First-principles data

Q: What does r2SCAN+rVV10 give for amorphous titanium hafnium bismuth oxide (Ti<sub>0.81</sub>Hf<sub>0.11</sub>Bi<sub>0.08</sub>O<sub>1.96</sub>) (remark: a learned potential made the glass)?
A: The vibrational specific heat (harmonic, T = 500 K) is 0.614 J g⁻¹ K⁻¹ and the vibrational specific heat (harmonic, T = 600 K) is 0.636 J g⁻¹ K⁻¹.

Task: estimate the r2SCAN result for Co-B-W metallic glass (22 at.% B and 12 at.% W, balance Co) (remark: a learned potential made the glass).
Answer: vibrational specific heat (harmonic, T = 100 K) 0.177 J g⁻¹ K⁻¹, vibrational specific heat (harmonic, T = 150 K) 0.248 J g⁻¹ K⁻¹, vibrational specific heat (harmonic, T = 200 K) 0.292 J g⁻¹ K⁻¹, vibrational specific heat (harmonic, T = 250 K) 0.320 J g⁻¹ K⁻¹, vibrational specific heat (harmonic, T = 300 K) 0.338 J g⁻¹ K⁻¹ and vibrational specific heat (harmonic, T = 400 K) 0.360 J g⁻¹ K⁻¹

Q: What does r2SCAN+rVV10 give for amorphous Al82Hf18 oxide (remark: a learned potential made the glass)?
A: The vibrational specific heat (harmonic, T = 500 K) is 0.684 J g⁻¹ K⁻¹ and the vibrational specific heat (harmonic, T = 600 K) is 0.718 J g⁻¹ K⁻¹.

Task: estimate the r2SCAN+rVV10 result for a-AlSiBON (27.8 at.% Al, 8.1 at.% Si, 6.8 at.% B, 35.5 at.% O and 21.8 at.% N) (remark: a learned potential made the glass).
Answer: vibrational specific heat (harmonic, T = 100 K) 0.211 J g⁻¹ K⁻¹, vibrational specific heat (harmonic, T = 150 K) 0.379 J g⁻¹ K⁻¹, vibrational specific heat (harmonic, T = 200 K) 0.533 J g⁻¹ K⁻¹, vibrational specific heat (harmonic, T = 250 K) 0.664 J g⁻¹ K⁻¹, vibrational specific heat (harmonic, T = 300 K) 0.772 J g⁻¹ K⁻¹ and vibrational specific heat (harmonic, T = 400 K) 0.929 J g⁻¹ K⁻¹

Task: estimate the r2SCAN+rVV10 result for amorphous tantalum aluminum titanium oxide (Al/(Ta+Al+Ti) = 0.29, Ti/(Ta+Al+Ti) = 0.17) (remark: a learned potential made the glass).
Answer: vibrational specific heat (harmonic, T = 100 K) 0.147 J g⁻¹ K⁻¹, vibrational specific heat (harmonic, T = 150 K) 0.225 J g⁻¹ K⁻¹, vibrational specific heat (harmonic, T = 200 K) 0.288 J g⁻¹ K⁻¹, vibrational specific heat (harmonic, T = 250 K) 0.337 J g⁻¹ K⁻¹, vibrational specific heat (harmonic, T = 300 K) 0.375 J g⁻¹ K⁻¹ and vibrational specific heat (harmonic, T = 400 K) 0.425 J g⁻¹ K⁻¹

Q: What does r2SCAN+rVV10 give for amorphous Ta93Si7 oxide (remark: a learned potential made the glass)?
A: The vibrational specific heat (harmonic, T = 100 K) is 0.131 J g⁻¹ K⁻¹, the vibrational specific heat (harmonic, T = 150 K) is 0.191 J g⁻¹ K⁻¹, the vibrational specific heat (harmonic, T = 200 K) is 0.238 J g⁻¹ K⁻¹, the vibrational specific heat (harmonic, T = 250 K) is 0.273 J g⁻¹ K⁻¹, the vibrational specific heat (harmonic, T = 300 K) is 0.300 J g⁻¹ K⁻¹ and the vibrational specific heat (harmonic, T = 400 K) is 0.337 J g⁻¹ K⁻¹.

Q: What does r2SCAN+rVV10 give for a-AlSiScON (26.1 at.% Al, 10.9 at.% Si, 6.5 at.% Sc, 28.3 at.% O and 28.3 at.% N) (remark: a learned potential made the glass)?
A: The vibrational specific heat (harmonic, T = 500 K) is 0.953 J g⁻¹ K⁻¹ and the vibrational specific heat (harmonic, T = 600 K) is 1.01 J g⁻¹ K⁻¹.

Task: estimate the r2SCAN+rVV10 result for amorphous silicon boron zinc aluminum oxide (B/(Si+B+Zn+Al) = 0.22, Zn/(Si+B+Zn+Al) = 0.18, Al/(Si+B+Zn+Al) = 0.1) (remark: a learned potential made the glass; the cells have voids).
Answer: vibrational specific heat (harmonic, T = 100 K) 0.275 J g⁻¹ K⁻¹, vibrational specific heat (harmonic, T = 150 K) 0.411 J g⁻¹ K⁻¹, vibrational specific heat (harmonic, T = 200 K) 0.524 J g⁻¹ K⁻¹, vibrational specific heat (harmonic, T = 250 K) 0.619 J g⁻¹ K⁻¹, vibrational specific heat (harmonic, T = 300 K) 0.699 J g⁻¹ K⁻¹ and vibrational specific heat (harmonic, T = 400 K) 0.822 J g⁻¹ K⁻¹

Q: What does r2SCAN+rVV10 give for a-S-Se-Ge-As (31 at.% Se, 19 at.% Ge and 17 at.% As, balance S) (remark: a learned potential made the glass)?
A: The vibrational specific heat (harmonic, T = 100 K) is 0.240 J g⁻¹ K⁻¹, the vibrational specific heat (harmonic, T = 150 K) is 0.302 J g⁻¹ K⁻¹, the vibrational specific heat (harmonic, T = 200 K) is 0.337 J g⁻¹ K⁻¹, the vibrational specific heat (harmonic, T = 250 K) is 0.358 J g⁻¹ K⁻¹, the vibrational specific heat (harmonic, T = 300 K) is 0.371 J g⁻¹ K⁻¹ and the vibrational specific heat (harmonic, T = 400 K) is 0.385 J g⁻¹ K⁻¹.

Q: What does r2SCAN+rVV10 give for amorphous Sb32As13Te55 (remark: a learned potential made the glass)?
A: The vibrational specific heat (harmonic, T = 500 K) is 0.208 J g⁻¹ K⁻¹ and the vibrational specific heat (harmonic, T = 600 K) is 0.208 J g⁻¹ K⁻¹.

Q: What does r2SCAN+rVV10 give for a-HfLuAlON (29.3 at.% Hf, 6.4 at.% Lu, 4.4 at.% Al, 29.9 at.% O and 29.9 at.% N) (remark: a learned potential made the glass)?
A: The vibrational specific heat (harmonic, T = 500 K) is 0.301 J g⁻¹ K⁻¹ and the vibrational specific heat (harmonic, T = 600 K) is 0.311 J g⁻¹ K⁻¹.

Task: estimate the r2SCAN result for FeP metallic glass (atomic ratio Fe:P = 75:25) (remark: a learned potential made the glass).
Answer: vibrational specific heat (harmonic, T = 500 K) 0.483 J g⁻¹ K⁻¹ and vibrational specific heat (harmonic, T = 600 K) 0.488 J g⁻¹ K⁻¹

Task: estimate the r2SCAN+rVV10 result for amorphous silicon phosphorus calcium yttrium oxide (P/(Si+P+Ca+Y) = 0.15, Ca/(Si+P+Ca+Y) = 0.1, Y/(Si+P+Ca+Y) = 0.1) (remark: a learned potential made the glass).
Answer: vibrational specific heat (harmonic, T = 100 K) 0.265 J g⁻¹ K⁻¹, vibrational specific heat (harmonic, T = 150 K) 0.402 J g⁻¹ K⁻¹, vibrational specific heat (harmonic, T = 200 K) 0.513 J g⁻¹ K⁻¹, vibrational specific heat (harmonic, T = 250 K) 0.605 J g⁻¹ K⁻¹, vibrational specific heat (harmonic, T = 300 K) 0.681 J g⁻¹ K⁻¹ and vibrational specific heat (harmonic, T = 400 K) 0.796 J g⁻¹ K⁻¹

Q: What does r2SCAN+rVV10 give for a-SiAlON (30 at.% Si, 12.2 at.% Al, 16.8 at.% O and 41 at.% N) (remark: a learned potential made the glass)?
A: The vibrational specific heat (harmonic, T = 500 K) is 0.971 J g⁻¹ K⁻¹ and the vibrational specific heat (harmonic, T = 600 K) is 1.04 J g⁻¹ K⁻¹.

Task: estimate the r2SCAN+rVV10 result for amorphous silicon zinc aluminum oxide (Zn/(Si+Zn+Al) = 0.18, Al/(Si+Zn+Al) = 0.16) (remark: a learned potential made the glass).
Answer: vibrational specific heat (harmonic, T = 500 K) 0.880 J g⁻¹ K⁻¹ and vibrational specific heat (harmonic, T = 600 K) 0.933 J g⁻¹ K⁻¹

Task: estimate the r2SCAN+rVV10 result for amorphous lanthanum hafnium bismuth oxide (Hf/(La+Hf+Bi) = 0.36, Bi/(La+Hf+Bi) = 0.14) (remark: a learned potential made the glass).
Answer: vibrational specific heat (harmonic, T = 500 K) 0.326 J g⁻¹ K⁻¹ and vibrational specific heat (harmonic, T = 600 K) 0.333 J g⁻¹ K⁻¹

Q: What does r2SCAN+rVV10 give for a-SiN (atomic ratio Si:N = 54:46, density 2.725 g/cm³) (remark: a learned potential made the glass)?
A: The vibrational specific heat (harmonic, T = 100 K) is 0.193 J g⁻¹ K⁻¹, the vibrational specific heat (harmonic, T = 150 K) is 0.352 J g⁻¹ K⁻¹, the vibrational specific heat (harmonic, T = 200 K) is 0.494 J g⁻¹ K⁻¹, the vibrational specific heat (harmonic, T = 250 K) is 0.612 J g⁻¹ K⁻¹, the vibrational specific heat (harmonic, T = 300 K) is 0.708 J g⁻¹ K⁻¹ and the vibrational specific heat (harmonic, T = 400 K) is 0.846 J g⁻¹ K⁻¹.

Task: estimate the r2SCAN+rVV10 result for a-SiCaYON (28.5 at.% Si, 6.7 at.% Ca, 4.4 at.% Y, 40.5 at.% O and 19.9 at.% N) (remark: a learned potential made the glass).
Answer: vibrational specific heat (harmonic, T = 100 K) 0.231 J g⁻¹ K⁻¹, vibrational specific heat (harmonic, T = 150 K) 0.368 J g⁻¹ K⁻¹, vibrational specific heat (harmonic, T = 200 K) 0.483 J g⁻¹ K⁻¹, vibrational specific heat (harmonic, T = 250 K) 0.578 J g⁻¹ K⁻¹, vibrational specific heat (harmonic, T = 300 K) 0.655 J g⁻¹ K⁻¹ and vibrational specific heat (harmonic, T = 400 K) 0.770 J g⁻¹ K⁻¹

Task: estimate the r2SCAN+rVV10 result for a-Se-Sb (34 at.% Sb, balance Se) (remark: a learned potential made the glass).
Answer: vibrational specific heat (harmonic, T = 500 K) 0.263 J g⁻¹ K⁻¹ and vibrational specific heat (harmonic, T = 600 K) 0.264 J g⁻¹ K⁻¹

Q: What does r2SCAN+rVV10 give for a-Ge-Te-Si-Sb (31 at.% Te, 13 at.% Si and 9 at.% Sb, balance Ge) (remark: a learned potential made the glass)?
A: The vibrational specific heat (harmonic, T = 500 K) is 0.276 J g⁻¹ K⁻¹ and the vibrational specific heat (harmonic, T = 600 K) is 0.278 J g⁻¹ K⁻¹.

Q: What does r2SCAN+rVV10 give for amorphous silicon boron oxide (B/(Si+B) = 0.3) (remark: a learned potential made the glass)?
A: The vibrational specific heat (harmonic, T = 100 K) is 0.280 J g⁻¹ K⁻¹, the vibrational specific heat (harmonic, T = 150 K) is 0.429 J g⁻¹ K⁻¹, the vibrational specific heat (harmonic, T = 200 K) is 0.559 J g⁻¹ K⁻¹, the vibrational specific heat (harmonic, T = 250 K) is 0.670 J g⁻¹ K⁻¹, the vibrational specific heat (harmonic, T = 300 K) is 0.765 J g⁻¹ K⁻¹ and the vibrational specific heat (harmonic, T = 400 K) is 0.917 J g⁻¹ K⁻¹.

Task: estimate the r2SCAN+rVV10 result for amorphous zinc gallium aluminum oxide (Zn<sub>0.78</sub>Ga<sub>0.12</sub>Al<sub>0.1</sub>O<sub>1.11</sub>) (remark: a learned potential made the glass).
Answer: vibrational specific heat (harmonic, T = 500 K) 0.595 J g⁻¹ K⁻¹ and vibrational specific heat (harmonic, T = 600 K) 0.612 J g⁻¹ K⁻¹

Q: What does r2SCAN+rVV10 give for amorphous boron silicon aluminum oxide (Si/(B+Si+Al) = 0.16, Al/(B+Si+Al) = 0.14) (remark: a learned potential made the glass; the cells have voids)?
A: The vibrational specific heat (harmonic, T = 500 K) is 1.14 J g⁻¹ K⁻¹ and the vibrational specific heat (harmonic, T = 600 K) is 1.23 J g⁻¹ K⁻¹.

Q: What does r2SCAN+rVV10 give for amorphous hafnium niobium yttrium silicon oxide (Nb/(Hf+Nb+Y+Si) = 0.29, Y/(Hf+Nb+Y+Si) = 0.29, Si/(Hf+Nb+Y+Si) = 0.06) (remark: a learned potential made the glass)?
A: The vibrational specific heat (harmonic, T = 500 K) is 0.441 J g⁻¹ K⁻¹ and the vibrational specific heat (harmonic, T = 600 K) is 0.456 J g⁻¹ K⁻¹.

Q: What does r2SCAN give for Co-Zr-Si metallic glass (13 at.% Zr and 8 at.% Si, balance Co) (remark: a learned potential made the glass)?
A: The vibrational specific heat (harmonic, T = 100 K) is 0.231 J g⁻¹ K⁻¹, the vibrational specific heat (harmonic, T = 150 K) is 0.307 J g⁻¹ K⁻¹, the vibrational specific heat (harmonic, T = 200 K) is 0.345 J g⁻¹ K⁻¹, the vibrational specific heat (harmonic, T = 250 K) is 0.367 J g⁻¹ K⁻¹, the vibrational specific heat (harmonic, T = 300 K) is 0.379 J g⁻¹ K⁻¹ and the vibrational specific heat (harmonic, T = 400 K) is 0.392 J g⁻¹ K⁻¹.

Q: What does r2SCAN+rVV10 give for a-B-N (41 at.% N, balance B, density 3.486 g/cm³) (remark: a learned potential made the glass; the glass is under strong stress)?
A: The vibrational specific heat (harmonic, T = 500 K) is 1.28 J g⁻¹ K⁻¹ and the vibrational specific heat (harmonic, T = 600 K) is 1.46 J g⁻¹ K⁻¹.

Task: estimate the r2SCAN+rVV10 result for amorphous indium magnesium oxide (In<sub>0.82</sub>Mg<sub>0.18</sub>O<sub>1.41</sub>) (remark: a learned potential made the glass).
Answer: vibrational specific heat (harmonic, T = 100 K) 0.171 J g⁻¹ K⁻¹, vibrational specific heat (harmonic, T = 150 K) 0.254 J g⁻¹ K⁻¹, vibrational specific heat (harmonic, T = 200 K) 0.317 J g⁻¹ K⁻¹, vibrational specific heat (harmonic, T = 250 K) 0.362 J g⁻¹ K⁻¹, vibrational specific heat (harmonic, T = 300 K) 0.393 J g⁻¹ K⁻¹ and vibrational specific heat (harmonic, T = 400 K) 0.432 J g⁻¹ K⁻¹

Q: What does r2SCAN+rVV10 give for a-AlMgBSiON (25.7 at.% Al, 7.2 at.% Mg, 5.9 at.% B, 3.4 at.% Si, 50.9 at.% O and 6.9 at.% N) (remark: a learned potential made the glass)?
A: The vibrational specific heat (harmonic, T = 100 K) is 0.244 J g⁻¹ K⁻¹, the vibrational specific heat (harmonic, T = 150 K) is 0.421 J g⁻¹ K⁻¹, the vibrational specific heat (harmonic, T = 200 K) is 0.575 J g⁻¹ K⁻¹, the vibrational specific heat (harmonic, T = 250 K) is 0.703 J g⁻¹ K⁻¹, the vibrational specific heat (harmonic, T = 300 K) is 0.806 J g⁻¹ K⁻¹ and the vibrational specific heat (harmonic, T = 400 K) is 0.953 J g⁻¹ K⁻¹.

Q: What does r2SCAN give for Co-B-Ni metallic glass (28 at.% B and 12 at.% Ni, balance Co) (remark: a learned potential made the glass)?
A: The vibrational specific heat (harmonic, T = 500 K) is 0.512 J g⁻¹ K⁻¹ and the vibrational specific heat (harmonic, T = 600 K) is 0.522 J g⁻¹ K⁻¹.

Task: estimate the r2SCAN+rVV10 result for a-Se-As (27 at.% As, balance Se) (remark: a learned potential made the glass).
Answer: vibrational specific heat (harmonic, T = 100 K) 0.228 J g⁻¹ K⁻¹, vibrational specific heat (harmonic, T = 150 K) 0.269 J g⁻¹ K⁻¹, vibrational specific heat (harmonic, T = 200 K) 0.288 J g⁻¹ K⁻¹, vibrational specific heat (harmonic, T = 250 K) 0.299 J g⁻¹ K⁻¹, vibrational specific heat (harmonic, T = 300 K) 0.305 J g⁻¹ K⁻¹ and vibrational specific heat (harmonic, T = 400 K) 0.311 J g⁻¹ K⁻¹

Q: What does r2SCAN+rVV10 give for a-As-Se-Sn-Sb (30 at.% Se, 15 at.% Sn and 5 at.% Sb, balance As) (remark: a learned potential made the glass)?
A: The vibrational specific heat (harmonic, T = 100 K) is 0.213 J g⁻¹ K⁻¹, the vibrational specific heat (harmonic, T = 150 K) is 0.250 J g⁻¹ K⁻¹, the vibrational specific heat (harmonic, T = 200 K) is 0.267 J g⁻¹ K⁻¹, the vibrational specific heat (harmonic, T = 250 K) is 0.276 J g⁻¹ K⁻¹, the vibrational specific heat (harmonic, T = 300 K) is 0.281 J g⁻¹ K⁻¹ and the vibrational specific heat (harmonic, T = 400 K) is 0.286 J g⁻¹ K⁻¹.

Task: estimate the r2SCAN result for Ni-Al-B-Si metallic glass (29 at.% Al, 12 at.% B and 9 at.% Si, balance Ni) (remark: a learned potential made the glass; some cells are partly ordered).
Answer: vibrational specific heat (harmonic, T = 100 K) 0.258 J g⁻¹ K⁻¹, vibrational specific heat (harmonic, T = 150 K) 0.375 J g⁻¹ K⁻¹, vibrational specific heat (harmonic, T = 200 K) 0.447 J g⁻¹ K⁻¹, vibrational specific heat (harmonic, T = 250 K) 0.493 J g⁻¹ K⁻¹, vibrational specific heat (harmonic, T = 300 K) 0.522 J g⁻¹ K⁻¹ and vibrational specific heat (harmonic, T = 400 K) 0.556 J g⁻¹ K⁻¹